[r2SCAN] threefold-coordinated Si atom with one dangling bond and three Si neighbours, near the interface between HfSiO₄ and Si(001), 0.6 Å into the Si from interface 2, the lower (001) face of Si against HfSiO4, Fermi level at the VBM of Si, against H2 molecules (remark: one site in one model; not checked against measurements): formation energy from the H-passivated site (charge +1) = 1.32 eV, formation energy from the H-passivated site (charge 0) = 1.13 eV, formation energy from the H-passivated site (charge -1) = 1.73 eV
[r2SCAN] a Si dangling bond (backed by three O) near the interface of SiO2 on Si0.75Ge0.25(001) strained to Si, 3.6 Å into the amorphous SiO2 from interface 2, Fermi level at the VBM of Si0.75Ge0.25, against H2 molecules (remark: one site in one model; a lower electronic state wasn't relaxed; not checked against measurements): formation energy from the H-passivated site (charge -1) = 3.11 eV
[r2SCAN] Si dangling bond (backed by three Si) near the interface of SiO2 on Si(001) under 1.5% biaxial compression, interface 2, 0.9 Å on the Si side, Fermi level at the Si valence-band top, referenced to H₂ molecules (remark: one site in one model; not checked against measurements): formation energy from the H-passivated site (charge 0) = 1.05 eV, formation energy from the H-passivated site (charge -1) = 1.59 eV